Q: What does MACE-MPA-0 (machine-learned potential) give for ScInGa<sub>2</sub>O<sub>6</sub> in R3?
A: The K<sub>0</sub> is 159 GPa.

Q: What does MACE-MPA-0 (machine-learned potential) give for SnGeBi<sub>4</sub>Te<sub>8</sub> in C2/m?
A: The K<sub>0</sub> is 37 GPa.